Formula, Symmetry, System, Theory, Result
W3MoS2Se6, P3m1, -, r2SCAN+rVV10, electron band mass 0.51 mₑ
In2PI, P3m1, under an applied pressure of 3 GPa, r2SCAN+D3(BJ), mean density of states in a window of roughly ±0.4 eV centred on EF 0.194 states/eV per atom